## Mg4CdO5 (space group I4/m)
PBE results
electron effective mass: 0.29 electron masses

## zinc aluminum selenide (space group I-4), -3% uniaxial strain along [001], other dimensions held
LDA results
electron effective mass: 0.17 electron masses

## InPS4 (space group I-4), +3% uniaxial strain along [100], other dimensions held
LDA results
electron effective mass: 0.45 electron masses

## Al5P2As3 (space group Cm)
LDA results
remark: doubtful
electron effective mass: 0.31 electron masses

## GeBi2Sb2Te7 (space group P-3m1), -1.2% biaxial strain in the (0001) plane
rev-vdW-DF2 results
remark: doubtful
electron effective mass: 0.11 electron masses

## Sr2ZrSnO6 (space group I4/m)
PBE+SOC results
electron effective mass: 0.52 electron masses

## cubic cadmium(II) sulfide (space group F-43m), at 4 GPa
LDA+SOC results
electron effective mass: 0.11 electron masses
measured: CdS (P63mc) at ambient pressure: electron mass 0.2 m_e (300 K)

## ScInN2 (space group R-3m), +3% uniaxial strain along [0001], other dimensions held
PBE results
electron effective mass: 0.38 electron masses

## MgCd2ZnO4 (space group R3m)
PBEsol results
remark: doubtful: the gap is so narrow that the bands may be inverted
electron effective mass: 0.08 electron masses

## Cs4SnS4 (space group P-43m)
PBE results
electron effective mass: 0.57 electron masses

## aluminium nitride (space group Fm-3m)
PW91 results
electron effective mass: 0.39 electron masses

## Cd6S5Se (space group P3m1)
PBEsol results
electron effective mass: 0.10 electron masses

## 27R-SiC (space group R3m), -2.4% uniaxial strain along [1-100], other dimensions held
PBEsol results
electron effective mass: 0.39 electron masses
measured: unstrained SiC (α, P63mc): electron mass 0.6 m_e (averaged effective mass)

## kyawthuite (bismuth antimonate), +1.2% shear strain between [010] and [001]
PBEsol results
electron effective mass: 0.71 electron masses

## plumbous oxide, 2D sheet
GLLB-SC results
electron effective mass: 0.44 electron masses

## cubic ZrO2 (space group Fm-3m)
WC results
electron effective mass: 0.76 electron masses